First-principles data

compound, symmetry, system, functional, remark, formation enthalpy [eV]
HgCdMgTe3, P-4m2, "neutral mercury interstitial, 24 atoms per supercell, pure elements as reference", DFT-HSE06, doubtful: it includes the strain energy of another functional's geometry, 1.8